DFT results

Crystal, System, Theory, Remark, Result
"(2×2)-O/Ru(0001) (0.25 ML, hcp hollow)", "Si atom (in C3H9Si; bonded to 3 C, and to O of the surface) of reacted SiHMe3 (split into C3H9Si (on O) and H (on Ru)), surface coverage 0.99 nm⁻²", r²SCAN ΔSCF on r²SCAN+rVV10 geometries, "its lab check passed, but had no case like this; other products may be lower", "core-level Si 2p3/2 binding energy (from the Fermi level, calibrated to one measured line) 100.84 eV"
Si(100)-(2×1):Cl with Cl–Si–Si–Cl dimers, "surface Si atom (bonded to 3 Si, and to C of the adsorbate; 1.9 Å below the adsorbate-free surface's top heavy atom) beside reacted GaEt3 (split into C4H10ClGa (with Cl from the slab, with no bond to the surface) and C2H5 (on Si)), surface coverage 0.85 nm⁻²", r²SCAN ΔSCF on r²SCAN+rVV10 geometries, "its lab check passed, but had no case like this; other products may be lower", "core-level Si 2p3/2 binding energy (from the vacuum level of the adsorbate-free surface, calibrated to one measured line) 104.94 eV; core-level Si 2p3/2 binding-energy shift (relative to the substrate's own line) 0.02 eV; initial-state part of the Si 2p3/2 shift (relative to the substrate's own line) -0.21 eV; final-state (screening) part of the Si 2p3/2 shift (relative to the substrate's own line) 0.23 eV"
"silanol-terminated SiO2 (α-cristobalite, (101) face) with 4.9 single ≡Si–OH sites per nm²", "Si atom (in Cl4Si2; bonded to 3 Cl and Si) of the adsorbed product of the step O-Si(SiCl3)Cl2* + H → O-Si(SiCl3)Cl* + HCl (earlier: Si2Cl6 binds at O-H and loses Cl as HCl; SiCl3 = trichlorosilyl), surface coverage 0.61 nm⁻²", HSE06 ΔSCF on r²SCAN+rVV10 geometries, "its lab check passed, but had no case like this; the product may have lower forms", "core-level Si 2p3/2 binding energy (from the vacuum level of the adsorbate-free surface, calibrated to one measured line) 108.50 eV; core-level Si 2p3/2 binding-energy shift (relative to the substrate's own line) -0.19 eV"
adsorbate-free W (110) facet, "Si atom (in SiH; bonded to H, and to 4 W of the surface) of reacted SiH2I2 (split into SiH2 (on W) and 2 × I (on W)), surface coverage 0.88 nm⁻²", r²SCAN ΔSCF on r²SCAN+rVV10 geometries, "its lab check passed, but had no case like this; other products may be lower", "core-level Si 2p3/2 binding energy (from the Fermi level, calibrated to one measured line) 99.41 eV"
adsorbate-free Ge(100) with buckled Ge-Ge dimers in a p(2×2) arrangement, "Si atom (in Cl3Si; bonded to 3 Cl, and to Ge of the surface) of reacted SiCl4 (split into Cl3Si (on Ge) and Cl (on Ge)), surface coverage 0.78 nm⁻²", PBEsol ΔSCF on r²SCAN+rVV10 geometries, "its lab check passed, but had no case like this; other products may be lower", "core-level Si 2p3/2 binding energy (from the vacuum level of the adsorbate-free surface, calibrated to one measured line) 106.89 eV"
"TiSi2(001) (Strukturbericht C54, clean surface)", "surface Si atom (bonded to 2 Si and 4 Ti, and to N of the adsorbate; level with the adsorbate-free surface's top heavy atom) beside intact adsorbed pyridine, surface coverage 0.64 nm⁻²", RPBE ΔSCF on r²SCAN+rVV10 geometries, "its lab check passed, but had no case like this; the thin slab distorts; the surface is metastable, as it has a lower form", "core-level Si 2p3/2 binding energy (from the Fermi level, calibrated to one measured line) 99.64 eV; core-level Si 2p3/2 binding-energy shift (relative to the substrate's own line) 0.56 eV"
clean Si-Co-Si trilayer-terminated CoSi2(111), "surface Si atom (bonded to H, 3 Co and 3 Si, and to Si of the adsorbate; 0.1 Å below the adsorbate-free surface's top heavy atom) beside reacted SiH3Cl (split into SiH3 (on Co and Si) and Cl (on Co and Si)), surface coverage 0.91 nm⁻²", RPBE ΔSCF on r²SCAN+rVV10 geometries, "its lab check passed, but had no case like this; other products may be lower", "core-level Si 2p3/2 binding energy (from the Fermi level, calibrated to one measured line) 99.53 eV; core-level Si 2p3/2 binding-energy shift (relative to the substrate's own line) 0.04 eV"
"NH2/NH-terminated a-Si3N4 (4.3 NH2 nm⁻², 4.3 NH nm⁻²)", "surface Si atom (bonded to 3 N, and to F of the adsorbate; 1.8 Å below the adsorbate-free surface's top heavy atom; Si-N 1.68 to 1.72 Å, Si-adsorbate F 1.61 Å) beside reacted F2 (split into 2 × F (on Si)), surface coverage 0.86 nm⁻²", PBEsol ΔSCF on r²SCAN+rVV10 geometries, "its lab check passed, but had no case like this; one small patch, and a learned potential made the glass; the surface is metastable, as it has a lower form; other products may be lower", "core-level Si 2p3/2 binding energy (from the vacuum level of the adsorbate-free surface, calibrated to one measured line) 105.34 eV; core-level Si 2p3/2 binding-energy shift (relative to the substrate's own line) 0.23 eV"
adsorbate-free Mo (110) facet, "Si atom (in C3H9Si; bonded to 3 C, and to 3 Mo of the surface) of the adsorbed product of the step SiHMe3 → SiMe3* + H*, surface coverage 0.89 nm⁻²", RPBE ΔSCF on r²SCAN+rVV10 geometries, "its lab check passed, but had no case like this; the product may have lower forms", "core-level Si 2p3/2 binding energy (from the Fermi level, calibrated to one measured line) 99.84 eV"
pristine NiSi(010) in the Pnma setting with b as the smallest lattice parameter, "surface Si atom (bonded to 4 Ni and Si, and to O of the adsorbate; 0.1 Å above the adsorbate-free surface's top heavy atom) beside intact adsorbed SiMe3(OMe), surface coverage 0.89 nm⁻²", r²SCAN ΔSCF on r²SCAN+rVV10 geometries, "its lab check passed, but had no case like this; the thin slab distorts; the surface is metastable, as it has a lower form", "core-level Si 2p3/2 binding energy (from the Fermi level, calibrated to one measured line) 100.11 eV; core-level Si 2p3/2 binding-energy shift (relative to the substrate's own line) 0.55 eV; initial-state part of the Si 2p3/2 shift (relative to the substrate's own line) 0.47 eV; final-state (screening) part of the Si 2p3/2 shift (relative to the substrate's own line) 0.08 eV"
Si0.5Ge0.5(100)-(2×1):H with one H per dimer atom, "surface Si atom (bonded to Si and 2 Ge, and to Zr of the adsorbate; 0.1 Å above the adsorbate-free surface's top heavy atom) beside the adsorbed product of the step Si-H* + Zr(NMe2)4 → Si-Zr(NMe2)3* + HNMe2, surface coverage 0.82 nm⁻²", r²SCAN ΔSCF on r²SCAN+rVV10 geometries, "its lab check passed, but had no case like this; one random arrangement of the alloy; the product may have lower forms", "core-level Si 2p3/2 binding energy (from the vacuum level of the adsorbate-free surface, calibrated to one measured line) 103.53 eV; core-level Si 2p3/2 binding-energy shift (relative to the substrate's own line) -0.42 eV; initial-state part of the Si 2p3/2 shift (relative to the substrate's own line) -0.43 eV; final-state (screening) part of the Si 2p3/2 shift (relative to the substrate's own line) 0.01 eV"
bare Co(0001), "Si atom (in C2H6Si; bonded to 2 C, and to 3 Co of the surface) of reacted SiMe3Cl (split into C2H6Si (on Co), CH3 (on Co) and Cl (on Co)), coverage 1.19 per nm²", PBEsol ΔSCF on r²SCAN+rVV10 geometries, "its lab check passed, but had no case like this; other products may be lower", "core-level Si 2p3/2 binding energy (from the Fermi level, calibrated to one measured line) 99.35 eV"
"hydroxylated α-Al2O3(0001), with 15.3 bridging OH per nm²", "Si atom (in Cl3Si; bonded to 3 Cl, and to O of the surface) of the adsorbed product of the step O-H* + SiCl4 → O-SiCl3* + HCl, coverage 0.73 per nm²", r²SCAN ΔSCF on r²SCAN+rVV10 geometries, "its lab check passed, but had no case like this; the product may have lower forms", "core-level Si 2p3/2 binding energy (from the vacuum level of the adsorbate-free surface, calibrated to one measured line) 107.77 eV"
amorphous HfO2 with 6.7 OH per nm², "Si atom (in C3H9Si; bonded to 3 C, and to O of the surface) of the adsorbed product of the step O-H* + SiMe3(NMe2) → O-SiMe3* + HNMe2, coverage 0.84 per nm²", HSE06 ΔSCF on r²SCAN+rVV10 geometries, "its lab check passed, but had no case like this; one small patch, and a learned potential made the glass; the product may have lower forms", "core-level Si 2p3/2 binding energy (from the vacuum level of the adsorbate-free surface, calibrated to one measured line) 105.17 eV"
RuAl(110) (clean surface), "Si atom (in SiH; bonded to H, and to 2 Ru of the surface) of reacted SiH3Cl (split into SiH (on Ru), 2 × H (on Ru) and Cl (on Al and Ru)), surface coverage 1.00 nm⁻²", RPBE ΔSCF on r²SCAN+rVV10 geometries, "its lab check passed, but had no case like this; other products may be lower", "core-level Si 2p3/2 binding energy (from the Fermi level, calibrated to one measured line) 99.24 eV"
bare 4H-SiC(11-20), surface Si atom (bonded to 4 C; 1.5 Å below the surface's top heavy atom; one of 8 alike), PBEsol ΔSCF on r²SCAN+rVV10 geometries, -, "core-level Si 2p3/2 binding energy (from the vacuum level, calibrated to one measured line) 105.45 eV; core-level Si 2p3/2 binding-energy shift (relative to the substrate's own line) -0.12 eV"